Computed values

Within GGA-PBEsol, Fe substituting for Nb in a sheet of NbTe2 (1 in 12) is found to have a WF of 5.0 eV.